crystal  symmetry  case  method  remark  result
molybdenum diselenide  C2/m  biaxially strained by +1.5% in the (100) plane  r²SCAN+rVV10  -  E_strain 5.448 meV per atom; average in-plane stress (tensile positive) 2.697 GPa
Mo3S4  R-3  -2.25% uniaxial strain along [1-100], other dimensions held  BEEF-vdW  -  E_strain 3.871 meV per atom; uniaxial stress σ (positive in tension) -2.538 GPa
In4BAs3Sb2  R3m  ε_biax = +1.5% in the (11-20) plane, all other strains zero  r2SCAN  -  E_strain 5.034 meV per atom; average in-plane stress (tensile positive) 1.961 GPa
Pb5SnS5Se  Pm  uniaxial strain ε = +2% along [100]  MS-PBEl  -  E_strain 1.025 meV per atom; uniaxial stress σ (positive in tension) 0.669 GPa
CrPt7  I4/mmm  uniaxial strain ε = -3% along [001]  PBEsol  doubtful  E_strain 8.986 meV per atom
BaSrO2  P-6m2  +2% uniaxial strain along [11-20], other dimensions held  rigid-ion Morse (force field)  -  E_strain 2.129 meV per atom; uniaxial stress σ (positive in tension) 1.775 GPa
Ba2HgSbBi  Cmc21  ε_biax = +1.5% in the (001) plane, all other strains zero  r2SCAN  -  E_strain 3.822 meV per atom; average in-plane stress (tensile positive) 1.123 GPa
MgHf4N5  I4/m  uniaxial strain ε = +0.75% along [001]  MACE-MPA-0 (machine-learned potential)  -  E_strain 0.713 meV per atom; uniaxial stress σ (positive in tension) 2.647 GPa
In2F3  C2/m  +0.75% biaxial strain in the (001) plane  SevenNet-l3i5 (machine-learned potential)  -  E_strain 0.306 meV per atom; average in-plane stress (tensile positive) 0.326 GPa
Mn5CoNi  R3m  biaxially strained by -1% in the (0001) plane  MEAM (force field)  -  E_strain 1.949 meV per atom; average in-plane stress (tensile positive) -2.709 GPa
Ti2Mo2CN  Imm2  ε_biax = -4.5% in the (100) plane, all other strains zero  PET-MAD-S 1.6 (machine-learned potential)  -  E_strain 81.98 meV per atom; average in-plane stress (tensile positive) -26.04 GPa
carbon  C2/m  ε = +1% along [100], all other strain components zero  MACE-MPA-0 (machine-learned potential)  -  E_strain 2.228 meV per atom; uniaxial stress σ (positive in tension) 11.54 GPa
thortveitite-type indium germanate  C2/m  shear strain of +1.5% between the [001] and [010] directions  r²SCAN+D3(BJ)  -  E_strain 0.587 meV per atom; shear stress τ 0.955 GPa
SrNb2O6  P-31m  -2.4% biaxial strain in the (0001) plane  HSE06  doubtful: two programs disagree under PBEsol  E_strain 17.52 meV per atom
NaCaIrH6  P4/nmm  biaxially strained by +0.8% in the (001) plane  CHGNet 0.3.0 (machine-learned potential)  -  E_strain 0.221 meV per atom; average in-plane stress (tensile positive) 0.411 GPa
In3GaTeSe3  R3m  uniaxial strain ε = -2.4% along [11-20]  PET-OMat-S+D3(BJ) (machine-learned potential)  -  E_strain 2.921 meV per atom; uniaxial stress σ (positive in tension) -1.314 GPa